1. RhF on Rh(111) with 11.9 preadsorbed Zn atoms per nm², periodic surface cell of 1.01 square nanometres: optB88-vdW//rev-vdW-DF2 (remark: the same calculation in rev-vdW-DF2 missed its lab check on clean surfaces) formation energy, ΔE_form, using solid Rh, HF gas and H2 gas as references -0.50 eV, adsorption energy difference from the bare surface (positive if weaker) -1.42 eV
2. interstitial H near the interface of Si3N4 on GaN(1-100), 2.2 Å into the GaN from interface 2, bonded to 1 N at charge +1, bonded to 3 Ga at charge -1, Fermi level at the VBM of GaN, against H2 molecules: HISS (remark: one site in one model; its rebonding leaves an atom further out short of a bond; the defect moves or rebonds away from this site; the H stays a proton, with its electrons on the stack's own atoms; not checked against measurements) formation energy, charge state 0 1.94 eV
3. near-interface H_i at the GaN(0001)/HfO2 interface, 1.2 Å into the GaN from interface 1, the Ga face, (0001), of GaN against HfO2, bonded to 1 N at charge +1, bonded to 1 Ga + 1 Hf at charge -1, Fermi level at the VBM of GaN, against H2 molecules: r2SCAN (remark: one site in one model; its depth differs with its charge; not checked against measurements) formation energy, charge state -1 2.35 eV
4. HCOO on Ru(10-15) with 8.9 preadsorbed O atoms per nm², periodic surface cell of 1.35 square nanometres: optB88-vdW//rev-vdW-DF2 (remark: the same calculation in rev-vdW-DF2 missed its lab check on clean surfaces; the search may have missed a lower arrangement of the layer) formation energy relative to H2O(g), CH4(g) and H2(g) 0.80 eV, adsorption energy difference from the bare surface (positive if weaker) 0.89 eV
5. SiH2Cl adsorbed on Si-terminated C54-TiSi2(111) precovered with 5.9 I per nm², 1.36 nm² cell: RPBE//rev-vdW-DF2 (remark: the same calculation in rev-vdW-DF2 missed its lab check on clean surfaces; the layer has a lower arrangement that the search missed) formation energy relative to SiH4(g), HCl(g) and H2(g) 0.15 eV, adsorption energy difference from the bare surface (positive if weaker) 0.84 eV
6. Ir(C2H4)2Cp adsorbed on Ir(211) precovered with 7.7 NH per nm², periodic surface cell of 1.82 square nanometres: optB88-vdW//rev-vdW-DF2 (remark: the same calculation in rev-vdW-DF2 missed its lab check on clean surfaces) formation energy (against Ir(C2H4)2Cp(g)) -0.85 eV, adsorption energy difference from the bare surface (positive if weaker) 3.88 eV
7. near-interface O vacancy in HfO2/GaAs(110), 0.8 Å into the amorphous HfO2 from interface 1, the upper (110) face of GaAs against HfO2, at a site bonded to 1 Ga + 2 Hf, Fermi level at the VBM of GaAs, against O2 molecules: HSE06 (remark: one site in one model; not converged with the cell's size; not checked against measurements) formation energy, charge state -1 6.18 eV, formation energy, charge state -2 7.22 eV
8. Hf/N-terminated HfN(100) with adsorbed HfHNF: rev-vdW-DF2 (remark: this method missed its lab check) formation energy relative to Hf(s), HF(g), NH3(g) and H2(g) -3.40 eV
9. interstitial O near the interface of SiO2 on 4H-SiC(1-100), 1.8 Å into the 4H-SiC from interface 2, bonded to 1 C + 1 Si at charge +2, bonded to 3 Si at charge -2, Fermi level at the VBM of 4H-SiC, against O2 molecules: r2SCAN (remark: one site in one model; includes a wider rearrangement of the stack; the defect moves or rebonds away from this site; not checked against measurements) formation energy, charge state 0 -1.47 eV
10. an O vacancy near the interface of amorphous Al2O3 on β-Ga2O3(-201), 3.1 Å into the amorphous Al2O3 from interface 1, at a site bonded to 3 Al, Fermi level at the VBM of β-Ga2O3, against O2 molecules: HISS (remark: one site in one model; not checked against measurements) formation energy, charge state +1 2.04 eV, formation energy, charge state 0 7.20 eV
11. Cp adsorbed on Al/Cu-terminated θ-CuAl2(101): RPBE//rev-vdW-DF2 (remark: the same calculation in rev-vdW-DF2 missed its lab check) ΔE_f [CH4(g)/H2(g) reference] 6.59 eV
12. H_ad on the Si-terminated Mo3Si(110) slab already carrying 14.8 F adatoms per nm², periodic surface cell of 1.35 square nanometres: optB88-vdW//rev-vdW-DF2 (remark: the same calculation in rev-vdW-DF2 missed its lab check on clean surfaces; the surface itself rearranges; the layer rearranges into a lower form than its reference; may include a further rebuilding of the surface) formation energy relative to H2(g) -0.19 eV, adsorption energy difference from the bare surface (positive if weaker) -0.16 eV
13. V_Si near the SiO2/Si0.75Ge0.25(110) interface (Si0.75Ge0.25 pseudomorphic to Si), depth 4.7 Å in Si0.75Ge0.25 from interface 1, site bonded to 1 Ge and 3 Si, E_F at VBM of Si0.75Ge0.25, relative to Si: r2SCAN (remark: one site in one model; not checked against measurements) formation energy, charge state 0 3.38 eV, formation energy, charge state -1 3.77 eV, formation energy, charge state -2 4.41 eV
14. SiCl3 adsorbed on the CH3-precovered Si-terminated NiSi2(111) surface (3.5 CH3/nm²), periodic surface cell of 1.15 square nanometres: optB88-vdW//rev-vdW-DF2 (remark: the same calculation in rev-vdW-DF2 missed its lab check on clean surfaces) formation energy relative to HCl(g), SiH4(g) and H2(g) -3.39 eV, adsorption energy difference from the bare surface (positive if weaker) 0.09 eV
15. Al(CH3)2 adsorbed on Al-terminated RuAl(100) precovered with 2.5 acac per nm², 1.61 nm² cell, acac: acetylacetonate: r²SCAN+rVV10//rev-vdW-DF2 (remark: the same calculation in rev-vdW-DF2 missed its lab check on clean surfaces) formation energy, ΔE_form, using solid Al, CH4 gas and H2 gas as references 0.51 eV
16. SiH3SiHSiH3/PtSi(011) (b < a < c setting, Si-terminated) with 6.3 Cl/nm² preadsorbed, periodic surface cell of 1.58 square nanometres: r²SCAN+rVV10//rev-vdW-DF2 (remark: the same calculation in rev-vdW-DF2 missed its lab check on clean surfaces) ΔE_f [SiH4(g)/H2(g) reference] 0.02 eV, adsorption energy difference from the bare surface (positive if weaker) 1.30 eV
17. atomic Co adsorbed on Al/Co-terminated CoAl(110) precovered with 6.6 Cl per nm², periodic surface cell of 0.91 square nanometres: optB88-vdW//rev-vdW-DF2 (remark: the same calculation in rev-vdW-DF2 missed its lab check on clean surfaces) ΔE_f (reference: Co(s)) 0.84 eV
18. interstitial chlorine in amorphous In2O3, site mean, E_F set to the CBM, μ = ½E(Cl2): HSE06 (relaxed in HSE06) (remark: a learned potential made the glass; not checked against measurements) formation energy of the defect in the -1 charge state -0.30 eV
19. interstitial H near the SiO2/Si(001) interface with 1.5% in-plane biaxial compression, 1.4 Å into the amorphous SiO2 from interface 1, bonded to 1 Si at charge +1, bonded to 1 O at charge -1, Fermi level at the VBM of Si, against H2 molecules: HSE06 (remark: one site in one model; its rebonding leaves an atom further out short of a bond; the H stays a proton, with its electrons on the stack's own atoms; not checked against measurements) formation energy, charge state 0 0.85 eV, formation energy, charge state -1 1.93 eV
20. F occupying the oxygen site in amorphous 1:3:2 In-Ga-Zn oxide, O site originally coordinated by two Ga (1.86, 1.89 Å) and one In (2.19 Å), Fermi level at the CBM, referenced to ½F2 and ½O2: r2SCAN (remark: a learned potential made the glass; not checked against measurements; one site in one model) formation energy of the defect in the +1 charge state -0.60 eV
21. adsorbed CHC(O)CHC(O)O on Pt(111): RPBE//rev-vdW-DF2 (remark: the same calculation in rev-vdW-DF2 missed its lab check) formation energy relative to CH4(g), H2O(g) and H2(g) 8.61 eV
22. SiH2CH3 adsorbed on Ru/Si-terminated CsCl-type RuSi(110) precovered with 3.1 PF3 per nm², 0.97 nm² cell: r²SCAN+rVV10//rev-vdW-DF2 (remark: the same calculation in rev-vdW-DF2 missed its lab check on clean surfaces) formation energy relative to CH4(g), SiH4(g) and H2(g) -1.06 eV, adsorption energy difference from the bare surface (positive if weaker) 0.20 eV
23. O vacancy close to the o-Hf0.5Zr0.5O2(100)/a-Al2O3 heterointerface, 3.9 Å into the amorphous Al2O3 from interface 2, at a site bonded to 3 Al, Fermi level at the VBM of orthorhombic Hf0.5Zr0.5O2, against O2 molecules: HSE06 (remark: one site in one model; not checked against measurements) formation energy, charge state +1 2.96 eV
24. TiF adsorbed on Al-terminated Al3Ti(110) precovered with 10.7 C per nm², 1.4 nm² cell: RPBE//rev-vdW-DF2 (remark: the same calculation in rev-vdW-DF2 missed its lab check on clean surfaces; the surface itself rearranges; the layer has a lower arrangement that the search missed; may include a further rebuilding of the surface) formation energy, ΔE_form, using solid Ti, HF gas and H2 gas as references -3.83 eV
25. AlH(CH3) adsorbed on Al/Ni-terminated NiAl(110) precovered with 2.4 acac per nm², 1.64 nm² cell, acac: acetylacetonate: r²SCAN+rVV10//rev-vdW-DF2 (remark: the same calculation in rev-vdW-DF2 missed its lab check on clean surfaces) E_f relative to Al(s) and CH4(g) -1.09 eV
26. oxygen adatom on CH2CHCH2-precovered molybdenum (321) (2.7 × 10¹⁴ CH2CHCH2 per cm²), periodic surface cell of 1.11 square nanometres: rev-vdW-DF2 (remark: this method missed its lab check on clean surfaces) ΔE_f [H2O(g)/H2(g) reference] -1.77 eV, adsorption energy difference from the bare surface (positive if weaker) 0.05 eV
27. vacant Ge site near the interface between a SiO2 layer and the underlying Si0.5Ge0.5(001) held at the in-plane lattice constant of Si, 9.1 Å inside the Si0.5Ge0.5 at interface 2, a site bonded to 2 Ge and 2 Si, Fermi level at Si0.5Ge0.5 VBM, with Ge as reservoir: r2SCAN (remark: one site in one model; a nearby site is lower; a lower state of another sort isn't counted; not converged with the cell's size; not checked against measurements) formation energy, charge state -2 3.56 eV
28. adsorbed W(CO)4 on W(110): optB88-vdW//rev-vdW-DF2 (remark: the same calculation in rev-vdW-DF2 missed its lab check; a ligand is bound by another atom than usual) formation energy relative to W(s), CH4(g), H2O(g) and H2(g) 3.30 eV
29. Ga_i near the a-Al2O3/a-InGaZn4O7 interface, 4.6 Å into the amorphous Al2O3 from interface 2, bonded to 4 O at charge +3, bonded to 1 O at charge +1, Fermi level at the VBM of amorphous InGaZn4O7, against α-Ga: HSE06 (remark: one site in one model; a hybrid's energy for a metal is a doubtful reference; not checked against measurements) formation energy, charge state +2 -3.44 eV, formation energy, charge state +1 -1.02 eV
30. interstitial O in amorphous In-Ga-Zn oxide (In:Ga:Zn = 1:2:1), at a site where it rests at charge 0 as a peroxide ion, with O bonded to In at 2.11 Å, In at 2.21 Å, and O bonded to Zn at 2.03 Å, Zn at 2.21 Å, In at 2.25 Å, Fermi level at the conduction band minimum, against ½O2: DD-PBE0 (remark: a learned potential made the glass; not checked against measurements, and a related check on crystals missed; one site in one model) formation energy of the defect in the 0 charge state 0.53 eV, formation energy of the defect in the -2 charge state -1.89 eV
31. O_i near the a-ZrO2/a-Al2O3 interface, 3.2 Å from interface 2 in a-ZrO2, bonded to 2 O for q = +2 and to 3 Zr for q = -2, E_F at the VBM of a-ZrO2, relative to O2 molecules: HSE06 (remark: one site in one model; not checked against measurements) formation energy, charge state +1 -0.40 eV, formation energy, charge state 0 0.84 eV, formation energy, charge state -2 4.43 eV
32. interstitial H near the interface of amorphous Al2O3 on SnO(001), 0.4 Å into the amorphous Al2O3 from interface 1, bonded to 1 O at charge +1, bonded to 1 Sn at charge -1, Fermi level at the VBM of SnO, against H2 molecules: HISS (remark: one site in one model; not checked against measurements) formation energy, charge state +1 -0.39 eV